## oxygen vacancy in amorphous In–Ga–Mg–O (In:Ga:Mg = 1:1:1), mean over sites
HISS results
remark: a learned potential made the glass; leaves out levels buried in the valence band, so may be too shallow
E<sub>KS</sub> − E<sub>CBM</sub> for the filled defect level, q = 0: -2.19 eV